We ran rev-vdW-DF2 on Si2Cl6 adsorbed on Co/Si-terminated CoSi(100) precovered with 13.7 Si per nm² (1.17 nm² cell) and found that its longest Cl–Si bond in the adsorbed species is 2.06 Å and its Si–Si bond length in the adsorbate is 2.36 Å.